Calculations on rhombohedral ZnAl₂O₄ (R3̄) with r²SCAN0 yield an ion-clamped dielectric constant of 2.63, a frequency of the softest optical mode at the Brillouin-zone center of 96 cm^-1 and a highest zone-centre phonon wavenumber with the longitudinal-optical (LO) correction of 951 cm^-1.

With B3LYP, we obtain for CuMg2GaS4 (I-42m) an ion-clamped dielectric constant of 4.77, a frequency of the softest optical mode at the Brillouin-zone center of 81 cm^-1 and a highest zone-centre phonon wavenumber with the longitudinal-optical (LO) correction of 413 cm^-1.